Computed values

1. LuCoPO [P4/nmm, #129], -1.5% biaxial strain in the (001) plane: PBEsol+DMFT largest persistent d-electron local moment in the paramagnet 0.256 Bohr magnetons, maximum instantaneous local moment of a d shell 1.391 Bohr magnetons, mass enhancement factor 1.458
2. CoNiCu2 [I-4m2, #119]: PBEsol+DMFT largest persistent d-electron local moment in the paramagnet 1.465 Bohr magnetons, maximum instantaneous local moment of a d shell 1.776 Bohr magnetons, mass enhancement factor 5.758
3. molybdenum diarsenide (MoAs2) [P63/mmc, #194], on the lattice of CrAs2: PBEsol+DMFT largest persistent d-electron local moment in the paramagnet 0.033 Bohr magnetons, maximum instantaneous local moment of a d shell 1.727 Bohr magnetons, mass enhancement factor 1.060
4. gamma-nickel orthosilicate, +1.5% biaxial strain in the (111) plane: PBEsol+DMFT largest persistent d-electron local moment in the paramagnet 1.885 Bohr magnetons, maximum instantaneous local moment of a d shell 1.915 Bohr magnetons